First-principles data

GGA-PBEsol gives antiperovskite Sc3SnC an atomic volume of 18.0 Å3/atom.
r2SCAN+rVV10 gives calcite-type zinc(II) carbonate an elongation of the Wulff polyhedron of 1, an equilibrium morphology flatness of 1.48, a percentage area of the main crystallographic form in the equilibrium habit of 92 %, a Wulff-shape surface energy Σγ_hkl A_hkl/ΣA_hkl of 0.70 J m⁻², a formation energy at a particle size of 5 nm of -1.564 eV/atom and a sphericity (Wulff construction) of 0.81.